First-principles data

compound & symmetry & theory & result \\
\hline
KAgPuCl5 & C2/c & r2SCAN+rVV10 shifted to the HSE06 gap & refractive index at 589 nm (at 33° from c) 1.70; refractive index at 589 nm (at 52° from a) 1.71; refractive index at 589 nm (along b) 1.72 \\
Rh$_2$CrGe & I4/mmm & DFT-r2SCAN & largest spin moment within a sphere 2.85 μB \\
Na$_3$Rh(NO$_2$)$_6$ (sodium hexanitrorhodate(III)) & R$\bar{3}$m & DFT-r2SCAN & electron density of states mass 18 m_e; effective density of conduction states at 300 K 1.9e+21 per cm³; distance to the next conduction band 0.00 eV; hole mass 2.6 m_e; hole density of states mass 9.3 m_e; effective density of valence states at 300 K 7.1e+20 per cm³ \\
KYCuSe$_3$ & P2$_1$/m & r2SCAN+rVV10 & volume 26.9 Å³/atom \\